Simulation summary

According to r2SCAN, an O atom (bonded to 1 In and 2 Ga; 2.70 Å from the defect) at interstitial H (charge -1; as a hydroxyl; nearest metals Ga at 2.6 Å, Ga at 2.6 Å, Ga at 2.7 Å, Ga at 2.8 Å and Ga at 2.8 Å) in amorphous In-Ga-O with In:Ga = 1:5 (remark: such values missed their lab check; a learned potential made the glass; metals trap two of the electrons, and in HSE06 such forms are almost never as stable as charge +1; includes a lasting rearrangement of the glass) has a C_Q (e²qQ/h) of ¹⁷O of 7.01 MHz and a quadrupolar asymmetry of 0.19.
According to RPBE, C substituting for Si at the coincidence interface of C54 TiSi2(001) with Si-terminated 3C-SiC(111) (one solute atom per 0.59 nm², matched at 3:7 surface cells, rotated by 10.7°, SiC strained by 1.6% and 1%, with a the shortest axis and c the longest) (remark: the same calculation in r2SCAN missed its lab check; an idealized interface, with no sites tried inside the SiC) has a change in ideal work of separation per segregant atom, Rice-Wang thermodynamic model, segregant on the TiSi2 fracture surface (negative if embrittling) of -0.44 eV.